First-principles data

Calculations on Ga2NSb (space group Pmc21) (-2.4% uniaxial strain along [100]) with HISS yield a density of states within about 0.2 eV of the Fermi level of 0.117 states/eV per atom, an energy relative to the unstrained cell of 4.181 meV/atom and a uniaxial stress, positive in tension of -2.786 GPa. With DFT-LDA, we obtain for PdSe2 (space group P-3m1) (on the lattice of PdTe2) a density of states within about 0.2 eV of the Fermi level of 0.499 states/eV per atom and a mean Fermi velocity of 3.843 10⁵ m/s. With GGA-PBEsol, we obtain for orthorhombic Co4Ni (space group Immm) a density of states within about 0.2 eV of the Fermi level of 1.095 states/eV per atom, a spin polarisation near the Fermi level of -72.21 %, a shear modulus (Hill average) of 114.6 GPa, a Young's modulus (Hill average) of 296.7 GPa, a largest spin moment on one atom of 1.683 μB and a Poisson's ratio (Hill average) of 0.294. With WC, we obtain for orthorhombic Zr2Ti3VO2 (space group Imm2) a density of states within about 0.2 eV of the Fermi level of 0.673 states/eV per atom. Calculations on rhombohedral CrMo4 (space group R-3m) with MS-PBEl yield a density of states within about 0.2 eV of the Fermi level of 0.632 states/eV per atom. Calculations on rhombohedral PdAlO2 (space group R-3m) with LDA (VWN) yield a density of states within about 0.2 eV of the Fermi level of 0.131 states/eV per atom. With HSE, we obtain for Ca3MgO (space group Pm-3m) (on the lattice of Ba3MgO) a density of states within about 0.2 eV of the Fermi level of 0.388 states/eV per atom. Calculations on hexagonal Cd5Ag (space group P-6m2) (on the lattice of Au5Ag) with vdW-DF (remark: doubtful) yield a density of states within about 0.2 eV of the Fermi level of 0.253 states/eV per atom. Calculations on tetragonal La2YCd (space group P4/mmm) with r²SCAN+SOC (remark: doubtful) yield a density of states within about 0.2 eV of the Fermi level of 1.322 states/eV per atom. Calculations on orthorhombic Ba2Au4ZnGaIn2 (space group C222) (+1% biaxial strain in the (001) plane) with HSE12s yield a density of states within about 0.2 eV of the Fermi level of 0.488 states/eV per atom, an energy relative to the unstrained cell of 0.382 meV/atom and a mean in-plane stress, positive in tension of 0.269 GPa. Calculations on orthorhombic MgHfAg4 (space group Cmmm) with OFR2 yield a density of states within about 0.2 eV of the Fermi level of 0.397 states/eV per atom. With mBEEF, we obtain for MgScCu (space group Cmcm) a density of states within about 0.2 eV of the Fermi level of 0.684 states/eV per atom. With HSE, we obtain for trigonal Y3Sb2S (space group P-3m1) a density of states within about 0.2 eV of the Fermi level of 0.257 states/eV per atom. Calculations on tetragonal Sc2NbAlC (space group P4/mmm) (on the lattice of Sc2ZrAlC) with r²SCAN yield a density of states within about 0.2 eV of the Fermi level of 0.536 states/eV per atom, a Drude plasma energy (mean over directions) of 3.742 eV, a Drude plasma energy (in the basal plane) of 3.321 eV, a Drude plasma energy (along c) of 4.466 eV, a resistivity times mean free path, ρλ (mean over directions) of 15.53 10⁻¹⁶ Ω m² and a resistivity times mean free path, ρλ (in the basal plane) of 18.53 10⁻¹⁶ Ω m². With GGA-PBEsol, we obtain for ZrTaAlC (space group P63mc) a density of states within about 0.2 eV of the Fermi level of 0.324 states/eV per atom, a shear modulus (Hill average) of 115.6 GPa, a Young's modulus (Hill average) of 282.1 GPa, an elastic constant C11 of 323.1 GPa, an elastic constant C12 of 88.37 GPa and an elastic constant C13 of 103.4 GPa. Calculations on hexagonal Al7Sb (space group P-6m2) with r²SCAN+SOC yield a density of states within about 0.2 eV of the Fermi level of 0.456 states/eV per atom. With r²SCAN, we obtain for trigonal Zn2Ga (space group P-3m1) (remark: doubtful: the k-mesh, or the interpolation on it, may be too coarse) a density of states within about 0.2 eV of the Fermi level of 0.240 states/eV per atom. With LAK, we obtain for tetragonal MgY2Cu (space group P4mm) a density of states within about 0.2 eV of the Fermi level of 1.178 states/eV per atom and a mean Fermi velocity of 3.316 10⁵ m/s. With HSEsol, we obtain for TiPd4 (space group I4/m) a density of states within about 0.2 eV of the Fermi level of 0.731 states/eV per atom. Calculations on tetragonal La3Ga2 (space group I4/mmm) (-1.5% biaxial strain in the (001) plane) with GGA-PBEsol yield a density of states within about 0.2 eV of the Fermi level of 1.031 states/eV per atom, an energy relative to the unstrained cell of 1.087 meV/atom and a mean in-plane stress, positive in tension of -0.528 GPa. Calculations on tetragonal YZrC2 (space group P4/mmm) (on the lattice of YZrN2) with HSE yield a density of states within about 0.2 eV of the Fermi level of 0.354 states/eV per atom and a mean Fermi velocity of 7.357 10⁵ m/s. With HSE, we obtain for Mn2InGe (space group I4mm) (remark: doubtful: it relaxed to a cell whose proportions differ from the given one's by over 8%) a density of states within about 0.2 eV of the Fermi level of 0.447 states/eV per atom, a spin polarisation near the Fermi level of -37.98 % and a largest spin moment on one atom of 4.295 μB. With vdW-DF-cx, we obtain for tetragonal Zr2Cd3 (space group P4/nmm) (on the lattice of Zr2Au3) a density of states within about 0.2 eV of the Fermi level of 1.056 states/eV per atom. Calculations on tetragonal Au2AgZn (space group P4/mmm) with AM05 yield a density of states within about 0.2 eV of the Fermi level of 0.269 states/eV per atom and a mean Fermi velocity of 10.60 10⁵ m/s. Calculations on tetragonal Mg2ScCu3 (space group P4/mmm) with GGA-PBEsol yield a density of states within about 0.2 eV of the Fermi level of 0.455 states/eV per atom, a shear modulus (Hill average) of 35.83 GPa, a Young's modulus (Hill average) of 93.53 GPa, an elastic constant C11 of 104.1 GPa, an elastic constant C12 of 60.72 GPa and an elastic constant C13 of 72.53 GPa. With HSEsol, we obtain for cubic Mo6SiAs (space group Pm-3) a density of states within about 0.2 eV of the Fermi level of 0.422 states/eV per atom. With HISS, we obtain for monoclinic NbV2In3 (space group C2/m) a density of states within about 0.2 eV of the Fermi level of 0.401 states/eV per atom. With WC, we obtain for IrAgCu2 (space group P2/m) a density of states within about 0.2 eV of the Fermi level of 0.718 states/eV per atom and a mean Fermi velocity of 3.804 10⁵ m/s. With GGA-PBEsol, we obtain for rhombohedral Mg4PdAg2 (space group R-3m) a density of states within about 0.2 eV of the Fermi level of 0.373 states/eV per atom, a shear modulus (Hill average) of 27.04 GPa, a Young's modulus (Hill average) of 71.21 GPa, an elastic constant C11 of 104.7 GPa, an elastic constant C12 of 52.86 GPa and an elastic constant C13 of 43.11 GPa. With PBEsol+D3(BJ), we obtain for hexagonal Be (beryllium) (space group P63/mmc) a density of states within about 0.2 eV of the Fermi level of 0.068 states/eV per atom, a Drude plasma energy (mean over directions) of 5.839 eV, a Drude plasma energy (in the basal plane) of 6.251 eV, a Drude plasma energy (along c) of 4.913 eV, a resistivity times mean free path, ρλ (mean over directions) of 18.36 10⁻¹⁶ Ω m² and a resistivity times mean free path, ρλ (in the basal plane) of 16.43 10⁻¹⁶ Ω m². Calculations on tetragonal LaMn2Ga2 (space group I4/mmm) with HSE (remark: not the ground state) yield a density of states within about 0.2 eV of the Fermi level of 0.518 states/eV per atom, a spin polarisation near the Fermi level of -17.96 %, a shear modulus (Hill average) of 43.88 GPa, a Young's modulus (Hill average) of 107.6 GPa, an elastic constant C11 of 119.8 GPa and an elastic constant C12 of 30.90 GPa. Calculations on Ti6ZnSb2 (space group P-62m) with rMS-RPBEl yield a density of states within about 0.2 eV of the Fermi level of 0.713 states/eV per atom.